According to PBEsol, Fe2Ni (Immm) has a density of states within about 0.2 eV of the Fermi level of 0.820 states/eV per atom, a mean Fermi velocity of 3.117 10⁵ m/s, a spin polarisation near the Fermi level of -51.40 %, a shear modulus (Hill average) of 70.93 GPa, a Young's modulus (Hill average) of 190.5 GPa and a largest spin moment on one atom of 2.571 μB.

At the PBEsol level, LaGaAsBi (C222$_{1}$, no. 20) (under an applied pressure of 0.5 GPa) shows a density of states within about 0.2 eV of the Fermi level of 0.091 states/eV per atom.

According to mBEEF, Pt$_{7}$In$_{3}$ (C2/m, no. 12) (under an applied pressure of 10 GPa) has a density of states within about 0.2 eV of the Fermi level of 0.536 states/eV per atom.

At the PBEsol+SOC level, V2CrMn (Fm-3m) shows a density of states within about 0.2 eV of the Fermi level of 0.640 states/eV per atom.

According to r2SCAN, Sr2Pt6Si (C2/m) (+1.5% uniaxial strain along [100]) has a density of states within about 0.2 eV of the Fermi level of 0.306 states/eV per atom, an energy relative to the unstrained cell of 1.950 meV/atom and a uniaxial stress, positive in tension of 2.311 GPa.

At the HSEsol level, NiSi (Pmmn, no. 59) (shear strain of +3.6% between the [010] and [100] directions) shows a density of states within about 0.2 eV of the Fermi level of 0.190 states/eV per atom and a mean Fermi velocity of 8.063 10⁵ m/s.

According to PBEsol, HfVNi$_{4}$Si$_{4}$ (Cmmm, no. 65) (lattice parameters set to HfZrNi$_{4}$Si$_{4}$ values) has a density of states within about 0.2 eV of the Fermi level of 0.647 states/eV per atom, a spin polarisation near the Fermi level of -3.17 % and a largest spin moment on one atom of 1.111 μB.

At the HSE06 level, Co5Ga4Al (P4/mmm) (-1.5% uniaxial strain along [110]) (remark: doubtful: the average over energy may be far from the value at the Fermi level itself, and can even change the other way) shows a density of states within about 0.2 eV of the Fermi level of 0.264 states/eV per atom.

According to HSE06, Ni$_{2}$CuGa (P4/mmm, no. 123) has a density of states within about 0.2 eV of the Fermi level of 0.182 states/eV per atom, a shear modulus (Hill average) of 72.19 GPa, a Young's modulus (Hill average) of 190.1 GPa, an elastic constant C11 of 253.4 GPa, an elastic constant C12 of 103.8 GPa and an elastic constant C13 of 157.9 GPa.

According to LDA, Mn$_{3}$AsCl$_{2}$Br (Pm, no. 6) (under biaxial strain of -0.5% in the (010) plane) has a density of states within about 0.2 eV of the Fermi level of 0.743 states/eV per atom, a spin polarisation near the Fermi level of -89.28 % and a largest spin moment on one atom of 4.461 μB.

According to LDA+SOC, HfNbC$_{2}$ (P4/mmm, no. 123) has a density of states within about 0.2 eV of the Fermi level of 0.308 states/eV per atom and a mean Fermi velocity of 6.868 10⁵ m/s.

According to LDA, HfVS2Se2 (P-3m1) has a density of states within about 0.2 eV of the Fermi level of 0.437 states/eV per atom, a spin polarisation near the Fermi level of 3.98 % and a largest spin moment on one atom of 0.486 μB.

At the WC level, CaPdCuGa$_{2}$ (I$\bar{4}$m2, no. 119) shows a density of states within about 0.2 eV of the Fermi level of 0.449 states/eV per atom.

According to LDA, ScSi$_{2}$ (Cmcm, no. 63) has a density of states within about 0.2 eV of the Fermi level of 0.367 states/eV per atom.

According to LDA, AlB2-type PuB$_{2}$ (remark: not the ground state) has a density of states within about 0.2 eV of the Fermi level of 1.803 states/eV per atom, a mean Fermi velocity of 1.483 10⁵ m/s, a spin polarisation near the Fermi level of 64.02 % and a largest spin moment on one atom of 3.472 μB.

At the WC level, SrCa$_{3}$Ir$_{2}$Ag$_{2}$N$_{2}$ (Fmmm, no. 69) shows a density of states within about 0.2 eV of the Fermi level of 0.422 states/eV per atom.

At the PBEsol level, MnTe (F$\bar{4}$3m, no. 216) shows a density of states within about 0.2 eV of the Fermi level of 0.616 states/eV per atom, a mean Fermi velocity of 2.023 10⁵ m/s, a spin polarisation near the Fermi level of -57.47 %, a largest spin moment on one atom of 4.257 μB, a magnetocrystalline anisotropy (positive for an easy axis) of 0.000 meV/atom and a magnetocrystalline anisotropy per volume (positive for an easy axis) of 0.000 MJ/m³. When MnTe (NiAs type, P63/mmc) is measured, the ordered moment is 5 μB (for Mn).

According to r2SCAN, Ti$_{4}$WC$_{2}$N$_{3}$ (R3m, no. 160) has a density of states within about 0.2 eV of the Fermi level of 0.384 states/eV per atom.

According to HSE06, Sc$_{2}$CuAl$_{3}$ (P3m1, no. 156) has a density of states within about 0.2 eV of the Fermi level of 0.371 states/eV per atom, a shear modulus (Hill average) of 60.78 GPa, a Young's modulus (Hill average) of 146.9 GPa, an elastic constant C11 of 180.1 GPa, an elastic constant C12 of 59.89 GPa and an elastic constant C13 of 49.58 GPa.

At the r2SCAN level, Ti3Sn (Pm-3m) (+1.6% biaxial strain in the (001) plane, other dimensions held) (remark: doubtful: the average over energy may be far from the value at the Fermi level itself, and can even change the other way) shows a density of states within about 0.2 eV of the Fermi level of 1.245 states/eV per atom.

According to PBEsol, CrNb$_{4}$ (I4/m, no. 87) has a density of states within about 0.2 eV of the Fermi level of 1.233 states/eV per atom.

At the r2SCAN level, Pb2Se3 (R-3m) shows a density of states within about 0.2 eV of the Fermi level of 0.534 states/eV per atom.

According to PBEsol, BaYCo$_{2}$O$_{5}$ (P4/mmm, no. 123) (AFM stacking of FM (001) layers) has a density of states within about 0.2 eV of the Fermi level of 0.846 states/eV per atom, a largest spin moment on one atom of 1.452 μB and an energy relative to the ferromagnetic start of -23.68 meV per Co atom.

According to SCAN+rVV10, Ag$_{3}$Sn (P6$_{3}$/mmc, no. 194) has a density of states within about 0.2 eV of the Fermi level of 0.260 states/eV per atom.